First-principles data

formula	system	method	remark	result
TMS-silylated amorphous SiO2 with 2.1 O-SiMe3 and 2.1 OH per nm²	C atom (in C4H13HfO4; bonded to 3 H and O; C-O 1.44 Å) of reacted Hf(OMe)4 (turned into C4H13HfO4 (with H from the slab, on O)), θ = 0.69 nm⁻²	HSE06 ΔSCF on r²SCAN+rVV10 geometries	its lab check passed, but had no case like this; one small patch, and a learned potential made the glass; the surface is metastable, as it has a lower form; other products may be lower	binding energy Eb of the carbon 1s level with respect to the vacuum level of the surface without adsorbates (calibrated to one measured line) 291.59 eV
bare Ir(111)	C atom (in C2H6Al; bonded to 3 H and Al, and to Ir of the surface) of the adsorbed product of the step AlHMe2 → AlMe2* + H*, coverage 0.98 per nm²	RPBE ΔSCF on r²SCAN+rVV10 geometries	its lab check passed, but had no case like this; the product may have lower forms	EB(C 1s) (EF = 0, calibrated to one experimental line) 283.68 eV
hydroxylated (0001) surface of α-Al2O3 with a bridging OH density of 15.3 nm⁻²	C atom (bonded to H, 2 C and La; one of 15 alike) of intact adsorbed LaCp3, θ = 0.73 nm⁻²	HSE06 ΔSCF on r²SCAN+rVV10 geometries	its lab check passed, but had no case like this; less sure, as electrons probably drifted into a level that the hole pulls down	binding energy Eb of the carbon 1s level with respect to the vacuum level of the surface without adsorbates (calibrated to one measured line) 288.23 eV
pristine GaN(10-10)	C atom (bonded to 3 H and C) of intact adsorbed EtSH, θ = 1.01 nm⁻²	r²SCAN ΔSCF on r²SCAN+rVV10 geometries	its lab check passed, but had no case like this; at best metastable, as a reacted form is lower	binding energy Eb of the carbon 1s level with respect to the vacuum level of the surface without adsorbates (calibrated to one measured line) 290.53 eV
bare Ta(110)	C atom (bonded to H, N and C, and to Ta of the surface; C-N 1.40 Å, C-C 1.43 Å, C-surface Ta 2.27 Å) of intact adsorbed pyridine, coverage 0.81 per nm²	PBEsol ΔSCF on r²SCAN+rVV10 geometries	its lab check passed, but had no case like this	EB(C 1s) (EF = 0, calibrated to one experimental line) 285.27 eV
clean Cu(111)	C atom (bonded to 2 H, C and S) of intact adsorbed HexSH, θ = 0.67 nm⁻²	PBEsol ΔSCF on r²SCAN+rVV10 geometries	its lab check passed, but had no case like this	EB(C 1s) (EF = 0, calibrated to one experimental line) 285.34 eV
fluorinated m-HfO2(-111) at a coverage of 18.3 F atoms nm⁻²	C atom (bonded to 2 H and 2 C) of intact adsorbed EtCOOH, θ = 0.76 nm⁻²	r²SCAN ΔSCF on r²SCAN+rVV10 geometries	its lab check passed, but had no case like this; the surface is metastable, as it has a lower form; a bond of the surface opens	binding energy Eb of the carbon 1s level with respect to the vacuum level of the surface without adsorbates (calibrated to one measured line) 291.69 eV
(111) facet of In2O3 in the bixbyite structure, hydroxylated to 3.4 bridging OH per nm²	C atom (in C2H6InO; bonded to 3 H and O) of the adsorbed product of the step O-InMe2* + H2O2 → O-InMe(OMe)* + H2O (earlier: InMe3 binds at O-H and loses Me as CH4), θ = 0.56 nm⁻²	HSE06 ΔSCF on r²SCAN+rVV10 geometries	its lab check passed, but had no case like this; the product may have lower forms	binding energy Eb of the carbon 1s level with respect to the vacuum level of the surface without adsorbates (calibrated to one measured line) 290.51 eV
(001)-oriented anatase TiO2 after surface hydroxylation (4.7 × 10¹⁴ terminal OH groups/cm²)	C atom (in C3H8O2Ti; bonded to H, O and 2 C) of the adsorbed product of the step (O)2Ti(OiPr)2* + H2O → (O)2Ti(OH)(OiPr)* + iPrOH (earlier: Ti(OiPr)4 binds at O-H and loses OiPr as iPrOH, then the grafted group loses OiPr as iPrOH to another O-H), θ = 0.78 nm⁻²	r²SCAN ΔSCF on r²SCAN+rVV10 geometries	its lab check passed, but had no case like this; the real surface's full reconstruction is left out; the product may have lower forms	binding energy Eb of the carbon 1s level with respect to the vacuum level of the surface without adsorbates (calibrated to one measured line) 291.59 eV
H–Si(100)(2×1) with one Si–H bond per dimer atom	C atom (in C7H9Mn; bonded to H, 2 C and Mn; one of 4 alike) of the adsorbed product of the step Si-H* + Mn(EtCp)2 → Si-Mn(EtCp)* + EtCpH, θ = 0.85 nm⁻²	HSE06 ΔSCF on r²SCAN+rVV10 geometries	its lab check passed, but had no case like this; the product may have lower forms	binding energy Eb of the carbon 1s level with respect to the vacuum level of the surface without adsorbates (calibrated to one measured line) 289.49 eV
clean Ru(0001)	C atom (in C3H9Si; bonded to 3 H and Si) of the adsorbed product of the step SiMe3(NMe2) → SiMe3* + NMe2*, θ = 0.99 nm⁻²	PBEsol ΔSCF on r²SCAN+rVV10 geometries	its lab check passed, but had no case like this; the product may have lower forms	EB(C 1s) (EF = 0, calibrated to one experimental line) 283.71 eV
clean Pt(111)	C atom (bonded to 3 H and N; one of 8 alike) of intact adsorbed Hf(NMe2)4, θ = 0.94 nm⁻²	r²SCAN ΔSCF on r²SCAN+rVV10 geometries	its lab check passed, but had no case like this	EB(C 1s) (EF = 0, calibrated to one experimental line) 284.58 eV
hydroxylated m-ZrO2(-111) slab with 4.5 bridge-bonded OH per nm² of surface	C atom (bonded to 3 H and C; one of 2 alike) of intact adsorbed acetone, θ = 0.75 nm⁻²	HSE06 ΔSCF on r²SCAN+rVV10 geometries	its lab check passed, but had no case like this; a bond of the surface opens	binding energy Eb of the carbon 1s level with respect to the vacuum level of the surface without adsorbates (calibrated to one measured line) 289.62 eV
Si0.5Ge0.5(100)-(2×1), with one Cl on each dimer atom	C atom (bonded to H and 2 C; one of 5 alike) of intact adsorbed aniline, coverage 0.82 per nm²	HSE06 ΔSCF on r²SCAN+rVV10 geometries	one random arrangement of the alloy	binding energy Eb of the carbon 1s level with respect to the vacuum level of the surface without adsorbates (calibrated to one measured line) 290.39 eV
p(2×2) asymmetric-dimer reconstruction of clean Ge(100)	C atom (bonded to 3 H and C; one of 3 alike) of intact adsorbed GaEt3, θ = 0.78 nm⁻²	r²SCAN ΔSCF on r²SCAN+rVV10 geometries	its lab check passed, but had no case like this; at best metastable, as a reacted form is lower	binding energy Eb of the carbon 1s level with respect to the vacuum level of the surface without adsorbates (calibrated to one measured line) 288.92 eV
clean Al(111)	C atom (in C4F4; bonded to C, and to 3 Al of the surface) of reacted hexafluorobutadiene (split into 2 × F (on Al) and C4F4 (on Al)), θ = 0.91 nm⁻²	PBEsol ΔSCF on r²SCAN+rVV10 geometries	its lab check passed, but had no case like this; other products may be lower	EB(C 1s) (EF = 0, calibrated to one experimental line) 282.70 eV
pristine (0001) facet of β-phase Si3N4	C atom (in C6H14NSi; bonded to 2 H and C, and to Si of the surface; C-C 1.58 Å, C-surface Si 1.88 Å) of reacted SiH3(NiPr2) (split into C6H14NSi (on N and Si), H (on Si) and 2 × H (on N)), θ = 0.67 nm⁻²	HSE06 ΔSCF on r²SCAN+rVV10 geometries	its lab check passed, but had no case like this; the surface is metastable, as it has a lower form; other products may be lower	binding energy Eb of the carbon 1s level with respect to the vacuum level of the surface without adsorbates (calibrated to one measured line) 289.72 eV
clean W(110)	C atom (bonded to 3 H and C; one of 4 alike) of intact adsorbed Si(OEt)4, θ = 0.88 nm⁻²	RPBE ΔSCF on r²SCAN+rVV10 geometries	its lab check passed, but had no case like this; partly dissociated, with a bond stretched by over 18%; at best metastable, as a reacted form is lower	EB(C 1s) (EF = 0, calibrated to one experimental line) 285.13 eV
amorphous Ta2O5 with 4.7 OH per nm²	C atom (bonded to 3 H and C) of intact adsorbed EtSH, coverage 0.79 per nm²	r²SCAN ΔSCF on r²SCAN+rVV10 geometries	its lab check passed, but had no case like this; one small patch, and a learned potential made the glass; the surface is metastable, as it has a lower form	binding energy Eb of the carbon 1s level with respect to the vacuum level of the surface without adsorbates (calibrated to one measured line) 289.63 eV
bare diamond(100) with an (2×1) reconstruction of symmetric dimers	C atom (in C4H12NSi; bonded to 3 H and Si; one of 2 alike) of reacted SiMe3(NMe2) (split into C4H12NSi (on C) and CH3 (on C)), θ = 0.99 nm⁻²	PBEsol ΔSCF on r²SCAN+rVV10 geometries	its lab check passed, but had no case like this; other products may be lower	binding energy Eb of the carbon 1s level with respect to the vacuum level of the surface without adsorbates (calibrated to one measured line) 289.84 eV; C 1s CLS relative to the substrate component -1.22 eV
hydroxylated (0001) surface of wurtzite ZnO with 5.6 bridging OH groups per nm²	C atom (in C4H10Al; bonded to 2 H, C and Al; C-C 1.54 Å, C-Al 1.97 Å) of reacted AlEt3 (split into C4H10Al (on O) and C2H5 (on Zn)), θ = 0.92 nm⁻²	r²SCAN ΔSCF on r²SCAN+rVV10 geometries	its lab check passed, but had no case like this; the slab has an unscreened polarization field; the slab's own field lowers the top's lines by roughly 0.2 eV against the substrate's; other products may be lower	binding energy Eb of the carbon 1s level with respect to the vacuum level of the surface without adsorbates (calibrated to one measured line) 286.69 eV
clean Mo(110)	C atom (bonded to 3 H and C) of intact adsorbed Si(nPr)(OMe)3, θ = 0.65 nm⁻²	PBEsol ΔSCF on r²SCAN+rVV10 geometries	its lab check passed, but had no case like this; at best metastable, as a reacted form is lower; a charge-transfer final state, so the main line may lie higher	EB(C 1s) (EF = 0, calibrated to one experimental line) 286.44 eV
AlN(0001) with 75% F coverage relative to the top-layer Al sites	C atom (bonded to O and 2 C; one of 2 alike) of intact adsorbed acetylacetone (enol), θ = 1.00 nm⁻²	PBEsol ΔSCF on r²SCAN+rVV10 geometries	its lab check passed, but had no case like this; the slab has an unscreened polarization field; the slab's own field lowers the top's lines by roughly 0.55 eV against the substrate's; a bond of the surface opens; less sure, as electrons probably drifted into a level that the hole pulls down	binding energy Eb of the carbon 1s level with respect to the vacuum level of the surface without adsorbates (calibrated to one measured line) 293.59 eV
bare (010) surface of NiSi (space group Pnma, b < a and b < c)	C atom (bonded to H, 2 C and Ru; one of 4 alike) of intact adsorbed Ru(EtCp)2, θ = 0.44 nm⁻²	PBEsol ΔSCF on r²SCAN+rVV10 geometries	its lab check passed, but had no case like this; the thin slab distorts; the surface is metastable, as it has a lower form; partly dissociated, with a bond stretched by over 18%	EB(C 1s) (EF = 0, calibrated to one experimental line) 284.77 eV